Simulation summary

Rh₂Cu₂Zn₃ (space group R-3m, no. 166); DFT-r2SCAN; density of states at the Fermi energy: 0.42 per eV per atom
melilite-type K₂CoV₂O₇; r²SCAN+U; incompressibility: 42 GPa
HfTiAl (space group P63/mmc); DFT-r2SCAN; abs(CQ) for Ti: 24.9 MHz; highest-frequency Ti NQR line: 5.34 MHz; zz component of the Al electric-field-gradient tensor in its principal axis system: 1.21 ×10²¹ V/m²; EFG asymmetry (Al): 0.00; abs(CQ) for Al: 4.29 MHz; highest-frequency Al NQR line: 1.29 MHz
C₇H₁₃NO₄ (space group Pc, no. 7); r²SCAN+rVV10 shifted to the HSE06 gap; n∞: 1.60; clamped-ion dielectric permittivity ε(∞): 2.54; index of refraction at 589 nm: 1.61; Δn (long-wavelength limit): 0.083; birefringence Δn at 589 nm: 0.089; reciprocal dispersive power: 63
LaRhSi₂ (space group R-3m, no. 166); DFT-r2SCAN (remark: metallic, and in good metals electrons carry most of the heat); electronic part of the thermal conductivity at 300 K derived from the electrical resistivity via the W–F law: 19 W/m-K; Pugh's ductility index (B/G): 3.00; longitudinal sound velocity: 5.27 km s⁻¹; transverse speed of sound: 2.53 km s⁻¹; average sound velocity: 2.85 km s⁻¹; Debye temperature: 316 K; minimal lattice thermal conductivity (k_min): 0.80 W/m-K
Ba₅Ca (space group C2/m, no. 12); DFT-r2SCAN; incompressibility: 9 GPa
delafossite EuCuO₂; r²SCAN+U; net spin moment: 1.50 μB per atom
Au2ZnIn (space group Pmmn); DFT-r2SCAN; closest Au–Zn contact distance: 2.66 angstrom; closest Au–In contact distance: 2.82 angstrom
Sr₂IrPd₃Sb₄ (space group P-4m2, no. 115); DFT-r2SCAN; ρ × λ (worst axis): 100 ×10⁻¹⁶ Ω m²
cuprite (Cu₂O); DFT-r2SCAN; mean net atomic charge of Cu from Bader analysis: 0.57 e; mean net atomic charge of O from Bader analysis: -1.14 e
NaCaBiF₆ (space group P3, no. 143); r²SCAN + spin-orbit coupling; hole-band spin splitting: 0.00 meV; magnitude of the conduction-band spin splitting: 190 meV
CsAcSnS₄ (space group P2₁/m, no. 11); DFT-r2SCAN; bandgap (r2SCAN, SOC not included): 2.76 eV
NbFeNiRu (space group Pmmm, no. 47); DFT-r2SCAN; real part of the dielectric function at 633 nm: 5.9; dielectric loss factor ε″ at 633 nm wavelength: 45
LiCaMoF6 (space group P42nm); r²SCAN+U; net spin moment: 0.33 μB per atom
LiY4Se5 (space group I4/m); DFT-r2SCAN; Drude plasma frequency: 4.26 eV; root-mean-square Fermi velocity: 7.29 ×10⁵ m/s; bulk resistivity × electron mean free path: 20.4 ×10⁻¹⁶ Ω m²; minimum plasma energy ħω_p: 3.65 eV; largest principal plasma frequency: 5.27 eV; resistivity–mean free path product along the best axis: 13.5 ×10⁻¹⁶ Ω m²
DyPSe₄ (space group P-1, no. 2); r²SCAN+rVV10; cell volume per atom: 26.8 Å³ per atom
EuI₂·2H₂O (space group C2/c, no. 15); DFT-r2SCAN; theoretical lowest direct bandgap: 1.54 eV; theoretical band gap including spin-orbit coupling: 1.27 eV
La₂Ni₂Al (space group Immm, no. 71); DFT-r2SCAN; C44: 18.0 GPa; C55: 22.2 GPa; C66: 27.9 GPa
Cu₃MnO₆ (space group Cmmm, no. 65); r²SCAN+U; net spin moment: 0.05 μB per atom
Ba2MgIn2 (space group C2/m); DFT-r2SCAN; minimum In–In interatomic distance: 2.87 angstrom; closest Mg–In contact distance: 3.02 angstrom; closest Ba–Mg contact distance: 3.58 angstrom; closest Ba–In contact distance: 3.64 angstrom
Ag₅TeO₅ (space group C2/m, no. 12); DFT-r2SCAN; cell volume per atom: 14.9 Å³ per atom
C4H10Cl3N2O2U (space group P-1); r²SCAN+rVV10; magnitude of the U spin magnetic moment with spin-orbit coupling: 2.39 μ_B
TiNbFe4 (space group F-43m); r²SCAN + spin-orbit coupling; orbital magnetic moment of titanium with spins along the a axis: -0.021 μ_B; orbital magnetic moment of niobium with spins along the a axis: -0.008 μ_B; orbital magnetic moment of iron with spins along the a axis: 0.039 μ_B
LaCu₉Zn₃ (space group C2/m, no. 12); DFT-r2SCAN; formation enthalpy: -0.10 eV/atom
LaPt₄Zn₆ (space group P-6m2, no. 187); DFT-r2SCAN; density of states at the Fermi energy: 0.27 per eV per atom
UIrS₄ (space group P2/m, no. 10); r²SCAN+rVV10; distance to the convex hull: 72 meV per atom; energy of cohesion: 5.41 eV/atom; crystal density: 7.21 g/cm³; energy of formation including the spin-orbit interaction: -1.108 eV/atom
NdRu₂B₂ (space group Fddd, no. 70); DFT-r2SCAN (remark: 4f levels left out); theoretical E_gap: 0.00 eV
C16H24Br4N2Zn (space group P1); r²SCAN+rVV10; mh at 2° to [100]: 3.8 m0; hole effective mass at 17° from the c* axis: 39 m0
Y₂RuSi (space group P2₁/m, no. 11); DFT-r2SCAN; ε″ (interband, 0.5 eV): 56; ε″ (interband, 0.75 eV): 53; ε″ (interband, 1 eV): 47; ε″ (interband, 1.25 eV): 34; ε″ (interband, 1.5 eV): 26; ε″ (interband, 2 eV): 16
SrPdAu₄In (space group I-4m2, no. 119); DFT-r2SCAN; reflectivity for light of wavelength 450 nm: 57 %; reflectivity for light of wavelength 550 nm: 57 %; reflectivity for light of wavelength 633 nm: 63 %; reflectivity for light of wavelength 650 nm: 65 %
C₁₄H₁₄IN₃O₃S (space group P-1, no. 2); r²SCAN+rVV10; electron m* (∥ b): 22 m0; me* (3° from a*): 38 m0
Sr₂ZnSbAs (space group P2₁/m, no. 11); r²SCAN+rVV10 shifted to the HSE06 gap; theoretical absorption onset energy minus bandgap: 0.68 eV; optical absorption edge at 10 μm⁻¹ (direct transitions only): 1.98 eV; 589 nm absorption coefficient due to k-conserving transitions: 19 per μm; maximum theoretical PV efficiency for a 0.5-micrometer-thick absorber (direct absorption only): 15.7 %